According to r²SCAN, Li substituting for Cu (site 1 of 2) in NiCu6Zn (P4/mmm) (1 in 24) has a DOS within ~0.4 eV of EF of 0.344 states/eV per atom.